Calculated properties

[PBE] cubic cesium antimonide: density = 4.25 g/cm³, energy above competing phases = 31 meV/atom, cohesive energy = 1.55 eV/atom; vs expt.: density 4.4 g/cm³ (cubic)
[r2SCAN+rVV10] NaLiCoS2 (P3m1, no. 156): density = 2.93 g/cm³, energy above competing phases = 3 meV/atom, cohesive energy = 3.82 eV/atom
[r2SCAN] Sr2Mn2CP2 (C2/m, no. 12): density = 3.98 g/cm³, cohesive energy = 4.22 eV/atom, states at Fermi level = 0.15 per eV per atom
[r2SCAN] Y12Pd2Tl3 (I4/mmm, no. 139): density = 6.43 g/cm³, energy above competing phases = 44 meV/atom, cohesive energy = 4.17 eV/atom, states at Fermi level = 0.87 per eV per atom
[r2SCAN+U] magnesium titanate (R3, no. 146), without spin polarization: density = 3.86 g/cm³; vs expt.: MgTiO3 (hexagonal, R-3): density 3.85 g/cm³ (298 K)
[PBE] NiFeCl4 (Imma, no. 74): density = 3.30 g/cm³, energy above competing phases = 20 meV/atom, cohesive energy = 3.26 eV/atom, states at Fermi level = 0.76 per eV per atom
[r2SCAN+U] lithium iron(III) pyrophosphate (C2, no. 5): density = 3.38 g/cm³, energy above competing phases = -29 meV/atom
[r2SCAN] sodium tetrafluoroborate (P3_121, no. 152): density = 2.62 g/cm³, energy above competing phases = 17 meV/atom, cohesive energy = 4.96 eV/atom; vs expt.: NaBF4 (phase not stated): density 2.47 g/cm³ (298 K, orthorhombic crystals)
[r2SCAN] NaGdCl4 (P-1, no. 2): density = 3.47 g/cm³, energy above competing phases = -5 meV/atom, cohesive energy = 4.15 eV/atom
[r2SCAN] Ti6Al7 (R-3m, no. 166): density = 3.79 g/cm³, energy above competing phases = 43 meV/atom, cohesive energy = 4.50 eV/atom, states at Fermi level = 0.49 per eV per atom
[r2SCAN] BaXeF8 (P1): density = 4.55 g/cm³, cohesive energy = 2.66 eV/atom
[r2SCAN] Co2As (Amm2): density = 8.81 g/cm³, energy above competing phases = 139 meV/atom, cohesive energy = 4.11 eV/atom, states at Fermi level = 0.60 per eV per atom; vs expt.: Co2As (phase not stated): density 8.28 g/cm³
[r2SCAN+U] NiFe2O2F4 (P4_2/mnm, no. 136): density = 4.64 g/cm³, energy above competing phases = 56 meV/atom
[r2SCAN+D3] K4HgP2 (R-3m, no. 166): density = 2.86 g/cm³, energy above competing phases = -52 meV/atom
[r2SCAN] Na3Au2O4F (C2/m, no. 12): density = 6.97 g/cm³, energy above competing phases = 21 meV/atom, cohesive energy = 3.52 eV/atom
[r2SCAN+rVV10] CsRb2TlSe2 (Pmn2_1, no. 31): density = 5.05 g/cm³, cohesive energy = 2.79 eV/atom
[r2SCAN+rVV10] Ag8Ge (I4/mmm, no. 139): density = 10.17 g/cm³, energy above competing phases = 58 meV/atom, cohesive energy = 3.21 eV/atom, states at Fermi level = 0.26 per eV per atom
[r2SCAN+U] Cs3VI2Br3 (Cmcm): density = 4.12 g/cm³, energy above competing phases = 41 meV/atom
[r2SCAN] AgPtO3 (Fd-3m, no. 227): density = 9.22 g/cm³, cohesive energy = 3.84 eV/atom, states at Fermi level = 0.54 per eV per atom
[r2SCAN] ZnMnS2 (P3m1): density = 3.75 g/cm³, energy above competing phases = 7 meV/atom, cohesive energy = 3.70 eV/atom
[r2SCAN] NbIrGe (Pnma): density = 12.71 g/cm³, cohesive energy = 6.40 eV/atom, states at Fermi level = 0.20 per eV per atom
[r2SCAN+D4] RhTi2Te4 (P-3m1, no. 164): density = 7.03 g/cm³, energy above competing phases = 97 meV/atom, states at Fermi level = 0.68 per eV per atom
[PBE] Fe2CrGe (I4/mmm, no. 139): density = 8.44 g/cm³, energy above competing phases = 69 meV/atom, cohesive energy = 4.45 eV/atom, states at Fermi level = 0.92 per eV per atom
[r2SCAN] tricobalt tellurate (R3, no. 146): density = 6.24 g/cm³, energy above competing phases = 128 meV/atom, cohesive energy = 4.49 eV/atom